First-principles data

Compound & Symmetry & System & Theory & Remark & Result \\
\hline
kagome-staircase Ni3O8V2 & - & Ga at the vanadium position (Ga_V), 1 out of 4 & optPBE-vdW & - & calculated ε(lowest unoccupied) − ε(highest occupied) 0.000 eV \\
Ge2O7SrZr & C2, No. 5 & Sb at the Ge position (Sb_Ge), 1 out of 6 & LC-ωPBE & - & calculated ε(lowest unoccupied) − ε(highest occupied) 7.052 eV; total magnetization of the cell 1 μB; maximum spin magnetic moment on a single atom 0.181 μB \\
Rb2KAu3Bi2 & R-3m & neutral Bi interstitial, 32-atom cell & HSE06 & - & calculated ε(lowest unoccupied) − ε(highest occupied) 0.000 eV \\
InSb5Te9 & P3m1 & Si substituting for Sb (site 4 of 5), 20% Si & r²SCAN+rVV10 & - & calculated ε(lowest unoccupied) − ε(highest occupied) 0.000 eV \\
Cd2Mg3O8Zn3 & Pm, No. 6 & neutral vacant Cd site (Va_Cd) (site 2 of 2), 32-atom host supercell & HISS & - & calculated ε(lowest unoccupied) − ε(highest occupied) 1.668 eV; total magnetization of the cell 2 μB; maximum spin magnetic moment on a single atom 0.790 μB \\
In7NAs6 & R3m & - & HSE06 & - & calculated ε(lowest unoccupied) − ε(highest occupied) 0.028 eV \\
O1-NiO2 & P-3m1, No. 164 & Ta at the Ni position (Ta_Ni), 1 out of 9 & HSE06+D3(BJ) & doubtful: a missing or small moment may come from starting with too little spin, or none & calculated ε(lowest unoccupied) − ε(highest occupied) 0.000 eV \\
AgIn3Sb2Te2 & P-4m2, No. 115 & neutral vacant Sb site (Va_Sb), 32-atom host supercell & HSE06 & - & calculated ε(lowest unoccupied) − ε(highest occupied) 0.000 eV \\
Bi2MgO6 & P42/mnm, No. 136 & Na at the Bi position (Na_Bi), 1 out of 8 & vdW-DF2 & - & calculated ε(lowest unoccupied) − ε(highest occupied) 0.000 eV \\
F3KOTe & P21, No. 4 & vanadium at the Te position, 1 out of 4 & HSE06 & - & calculated ε(lowest unoccupied) − ε(highest occupied) 4.290 eV; total magnetization of the cell 1 μB; maximum spin magnetic moment on a single atom 0.783 μB \\
AgCuS & Cmcm, No. 63 & neutral Cu antisite on the Ag site (Cu_Ag), 24-atom host supercell & PBEsol & - & calculated ε(lowest unoccupied) − ε(highest occupied) 0.074 eV \\
Ba2Cu2HfS5 & C2/m & neutral S vacancy (next to 1 Cu), 30-atom cell & PBEsol & - & calculated ε(lowest unoccupied) − ε(highest occupied) 0.282 eV \\
Al5As2Ga2Sb5 & R3m, No. 160 & neutral Al antisite on the Sb site (Al_Sb) (site 2 of 5), 42-atom host supercell & r²SCAN & doubtful: the moment doesn't fit the electron count, so bands are partly filled on this k-mesh & calculated ε(lowest unoccupied) − ε(highest occupied) 0.000 eV \\
GaInS2 & P63mc, No. 186 & neutral vacant Ga site (Va_Ga), 32-atom host supercell & HSEsol & - & calculated ε(lowest unoccupied) − ε(highest occupied) 0.000 eV \\
AsIn4Sb3 & Pm, No. 6 & neutral Sb antisite on the In site (Sb_In) (site 1 of 4), 32-atom host supercell & PBEsol & - & calculated ε(lowest unoccupied) − ε(highest occupied) 0.000 eV \\
B20 CoSi & P213, No. 198 & Be at the Co position (Be_Co), 1 out of 16 & HSE06 & - & calculated ε(lowest unoccupied) − ε(highest occupied) 0.000 eV \\
LiMoO4Rb & Cc, No. 9 & Zn at the Li position (Zn_Li), 1 out of 4 & DD-PBE0 & - & calculated ε(lowest unoccupied) − ε(highest occupied) 3.642 eV; total magnetization of the cell 1 μB; maximum spin magnetic moment on a single atom 0.503 μB \\
CaLa2O6Ru & P21/c, No. 14 & - & r²SCANh & - & calculated ε(lowest unoccupied) − ε(highest occupied) 1.545 eV; maximum spin magnetic moment on a single atom 1.353 μB \\
AsGa8P6Sb & Amm2, No. 38 & neutral Ga antisite on the P site (Ga_P) (site 3 of 3), 32-atom host supercell & PBEsol & - & calculated ε(lowest unoccupied) − ε(highest occupied) 0.000 eV \\
alpha-O3W & P4/ncc, No. 130 & Rh at the W position (Rh_W), 25% Rh doping & PBEsol & doubtful: the moment doesn't fit the electron count, so bands are partly filled on this k-mesh & calculated ε(lowest unoccupied) − ε(highest occupied) 0.000 eV \\
As3In5P2 & F222, No. 22 & - & PBEsol & - & calculated ε(lowest unoccupied) − ε(highest occupied) 0.000 eV \\
KAs4O6Br & P6/mmm & neutral Br interstitial, 36-atom cell & DD-RSH-CAM & - & calculated ε(lowest unoccupied) − ε(highest occupied) 3.225 eV; total magnetization of the cell 1 μB; maximum spin magnetic moment on a single atom 0.378 μB \\
F2OV & Cc, No. 9 & Fe at the vanadium position (Fe_V), 1 out of 8 & HSE06 & - & calculated ε(lowest unoccupied) − ε(highest occupied) 2.080 eV; total magnetization of the cell 11 μB; maximum spin magnetic moment on a single atom 4.114 μB \\
AgHgRbSe2 & C2/m, No. 12 & Ni at the Ag position (Ni_Ag), 1 out of 6 & HSE06 & - & calculated ε(lowest unoccupied) − ε(highest occupied) 0.723 eV; total magnetization of the cell 1 μB; maximum spin magnetic moment on a single atom 0.948 μB \\